First-principles data

interstitially dissolved H at the (110) twin boundary in NiSi of MnP type, 1 solute atom per 0.68 nm² / DFT-PBEsol (remark: not checked against measurements) / energy of the solute at its most stable segregation site minus that at an interstitial site in bulk NiSi -0.05 eV
interstitial N at the coincidence interface of Pnma NiSi(010) with Ta-terminated WC-type TaN(0001), one solute atom per 1.42 nm², matched at 5:19 surface cells, rotated by 7.4°, TaN strained by 3.5% and -3% / RPBE (remark: not checked against measurements; an idealized interface, with no sites tried inside the TaN) / energy of the solute at its most stable segregation site minus that at an interstitial site in bulk NiSi -2.59 eV